Task: estimate the r²SCAN+rVV10 result for a $\mathrm{Ba_{As}}$ center in monoclinic As$_2$Se$_3$ (P2$_1$/c) (Wyckoff position 4e, coordinated by 3 Se at 2.42 Å on average).
Answer: Bader charge of the Ba atom in charge state +1 1.46 e and Bader charge of the Ba atom in charge state -1 1.40 e